{"formula": "reactant complex of the gas-phase ligand exchange TaH3Cp2 + AlH3 → TaH4Cp + AlH2Cp", "case": "singlet", "xc": "PBE0-D3(BJ)//ωB97X-D3(BJ)", "remark": "not checked against measurements", "enthalpy change from the free reactants at 298 K [kJ/mol]": -96.9}
{"formula": "the reactant complex of the gas-phase protolysis PtF6 + PH3 → Pt(PH2)F5 + HF", "case": "triplet", "xc": "PW6B95-D3(BJ)//ωB97X-D3(BJ)", "remark": "not checked against measurements; a run didn't converge; strong spin-orbit coupling is left out", "enthalpy change from the free reactants at 298 K [kJ/mol]": -176.1}
{"formula": "the reactant complex of the gas-phase ligand exchange CoCl2 + Zn(C2H5)2 → Co(C2H5)Cl + Zn(C2H5)Cl", "case": "quartet", "xc": "PBE0-D3(BJ)//ωB97X-D3(BJ)", "remark": "not checked against measurements", "enthalpy change from the free reactants at 298 K [kJ/mol]": -45.5}
{"formula": "product complex of the vapor-phase ligand redistribution SiCl2(CH3)2 + Al(CH3)3 → SiCl(CH3)3 + Al(CH3)2Cl", "case": "singlet", "xc": "PW6B95-D3(BJ)//ωB97X-D3(BJ)", "remark": "not checked against measurements", "enthalpy change from the free reactants at 298 K [kJ/mol]": -122.7}
{"formula": "the reactant complex of the gas-phase protolysis Ga(CH3)(NH2)2 + NH3 → Ga(NH2)3 + CH4", "case": "singlet", "xc": "PW6B95-D3(BJ)//ωB97X-D3(BJ)", "remark": "not checked against measurements", "enthalpy change from the free reactants at 298 K [kJ/mol]": -51.7}
{"formula": "reactant complex of the gas-phase abstraction Rh(acac)(cod) + CH3 → Rh(cyclo[CH2CH2CHCHCH2CHCHCH])(acac) + CH4", "case": "doublet; acac: acetylacetonate, cod: 1,5-cyclooctadiene", "xc": "PBE0-D3(BJ)//ωB97X-D3(BJ)", "remark": "not checked against measurements", "enthalpy change from the free reactants at 298 K [kJ/mol]": -38.4}
{"formula": "the product complex of the gas-phase ligand exchange Ti(CH3)Cl3 + Al(C2H5)3 → Ti(C2H5)(CH3)Cl2 + Al(C2H5)2Cl", "case": "singlet", "xc": "PBE0-D3(BJ)//ωB97X-D3(BJ)", "remark": "not checked against measurements", "enthalpy change from the free reactants at 298 K [kJ/mol]": -93.2}
{"formula": "the reactant complex of the gas-phase protolysis SiCl(CH3)2(N(CH3)2) + HCl → SiCl2(CH3)(N(CH3)2) + CH4", "case": "singlet", "xc": "ωB97M-V//ωB97X-D3(BJ)", "remark": "not checked against measurements", "enthalpy change from the free reactants at 298 K [kJ/mol]": -35.0}
{"formula": "pre-reactive complex for the protonolysis reaction Sn(NH2)2Cl2 + NH3 → Sn(NH2)3Cl + HCl in the gas phase", "case": "singlet", "xc": "PW6B95-D3(BJ)//ωB97X-D3(BJ)", "remark": "not checked against measurements", "enthalpy change from the free reactants at 298 K [kJ/mol]": -42.6}
{"formula": "reactant complex of the gas-phase abstraction Ni(tmeda)Cl2 + F → Ni(CH3N(CH2)CH2CH2N(CH3)CH3)Cl2 + HF", "case": "doublet; tmeda: tetramethylethylenediamine", "xc": "ωB97M-V//ωB97X-D3(BJ)", "remark": "not checked against measurements; spin-contaminated", "enthalpy change from the free reactants at 298 K [kJ/mol]": -183.3}
{"formula": "reactant complex of the gas-phase oxidative addition Ru(dmbd)(CO)2 + H2S → RuH(dmbd)(SH)(CO)2", "case": "singlet; dmbd: 2,3-dimethylbutadiene", "xc": "ωB97M-V//ωB97X-D3(BJ)", "remark": "not checked against measurements", "enthalpy change from the free reactants at 298 K [kJ/mol]": -91.3}
{"formula": "complex of MoO(SiCl3)F3 with HF resulting from gas-phase silyl group transfer between MoOF4 and SiHCl3", "case": "singlet", "xc": "PW6B95-D3(BJ)//ωB97X-D3(BJ)", "remark": "not checked against measurements", "enthalpy change from the free reactants at 298 K [kJ/mol]": 63.8}
{"formula": "the reactant complex of the gas-phase ligand exchange WH3F3 + BH3 → WH4F2 + BH2F", "case": "singlet", "xc": "PW6B95-D3(BJ)//ωB97X-D3(BJ)", "remark": "not checked against measurements", "enthalpy change from the free reactants at 298 K [kJ/mol]": -104.7}
{"formula": "reactant complex of the gas-phase ligand exchange B(CH3)3 + Si(CH3)3(N(CH3)2) → B(CH3)2(N(CH3)2) + Si(CH3)4", "case": "singlet", "xc": "PW6B95-D3(BJ)//ωB97X-D3(BJ)", "remark": "not checked against measurements", "enthalpy change from the free reactants at 298 K [kJ/mol]": -39.6}
{"formula": "encounter complex for gas-phase conversion of CuI and Al(CH3)2Cl into CuCl and Al(CH3)2I by ligand exchange", "case": "singlet", "xc": "r2SCAN-D4//ωB97X-D3(BJ)", "remark": "not checked against measurements", "enthalpy change from the free reactants at 298 K [kJ/mol]": -141.0}
{"formula": "the reactant complex of the gas-phase protolysis Ta(CH3)3Cl2 + N2H4 → Ta(NH2NH)(CH3)2Cl2 + CH4", "case": "singlet", "xc": "PBE0-D3(BJ)//ωB97X-D3(BJ)", "remark": "not checked against measurements", "enthalpy change from the free reactants at 298 K [kJ/mol]": -54.3}
{"formula": "product complex of the gas-phase ligand exchange Co(acac)2 + SiH(CH3)3 → CoH(acac) + Si(CH3)3(OC(CH3)(CHC(CH3)(O)))", "case": "quartet; acac: acetylacetonate", "xc": "r2SCAN-D4//ωB97X-D3(BJ)", "remark": "not checked against measurements", "enthalpy change from the free reactants at 298 K [kJ/mol]": 54.3}
{"formula": "reactant complex of the gas-phase abstraction Rh(Me-amd)(CO)2 + NH2 → Rh(CH3NC(CH3)NCH2)(CO)2 + NH3", "case": "doublet; Me-amd: N,N'-dimethylacetamidinate", "xc": "PW6B95-D3(BJ)//ωB97X-D3(BJ)", "remark": "not checked against measurements", "enthalpy change from the free reactants at 298 K [kJ/mol]": -29.0}
{"formula": "the product complex of the gas-phase protolysis Ru(Me-amd)2(CO)2 + HCOOH → Ru(Me-amd)(HCOO)(CO)2 + HMe-amd", "case": "singlet; HMe-amd: N,N'-dimethylacetamidine, Me-amd: N,N'-dimethylacetamidinate", "xc": "ωB97M-V//ωB97X-D3(BJ)", "remark": "not checked against measurements", "enthalpy change from the free reactants at 298 K [kJ/mol]": -109.7}
{"formula": "reactant complex of the gas-phase ligand exchange Sb(N(CH3)2)3 + Zn(C2H5)2 → Sb(N(CH3)2)2(C2H5) + Zn(N(CH3)2)(C2H5)", "case": "singlet", "xc": "PW6B95-D3(BJ)//ωB97X-D3(BJ)", "remark": "not checked against measurements", "enthalpy change from the free reactants at 298 K [kJ/mol]": -51.1}
{"formula": "the product complex of the gas-phase abstraction CrO2Cl2 + SiCl3 → CrO2Cl + SiCl4", "case": "doublet", "xc": "PW6B95-D3(BJ)//ωB97X-D3(BJ)", "remark": "not checked against measurements", "enthalpy change from the free reactants at 298 K [kJ/mol]": -227.1}
{"formula": "intermediate of the gas-phase ligand exchange NiCp(NO) + AlCl3 → NiCl(NO) + AlCpCl2", "case": "singlet, with both the old and the new bonds", "xc": "PBE0-D3(BJ)//ωB97X-D3(BJ)", "remark": "not checked against measurements; spin-contaminated", "enthalpy change from the free reactants at 298 K [kJ/mol]": -46.6}
{"formula": "the reactant complex of the gas-phase insertion Ru(CH3)Cp(CO)2 + SiCl2 → Ru(SiCl2CH3)Cp(CO)2", "case": "singlet", "xc": "ωB97M-V//ωB97X-D3(BJ)", "remark": "not checked against measurements", "enthalpy change from the free reactants at 298 K [kJ/mol]": -27.2}
{"formula": "pre-reactive complex for the protonolysis reaction In(OH)Cl2 + H2O → In(OH)2Cl + HCl in the gas phase", "case": "singlet", "xc": "r2SCAN-D4//ωB97X-D3(BJ)", "remark": "not checked against measurements", "enthalpy change from the free reactants at 298 K [kJ/mol]": -78.7}